## monoclinic BiCa4SbI2 [P2/m]
r²SCAN+rVV10 results
distance to the next valence band: 0.00 eV

## monoclinic scandium(III) telluride (Sc2Te3) [C2/c]
r²SCAN+rVV10 results
mean Bader charge (Sc): 1.69 e
mean Bader charge (Te): -1.12 e

## trigonal barium cerium palladium arsenide BaCePd2As2 [P-3m1]
r2SCAN results
formation energy: -1.2 eV/atom

## Ti3Fe2Ga [P4/mmm]
r2SCAN results
field gradient Vzz (Ga): -2.99 ×10²¹ V/m²
field gradient's asymmetry (Ga): 0.00
quadrupole coupling size (Ga): 12.4 MHz
highest NQR line (Ga): 6.18 MHz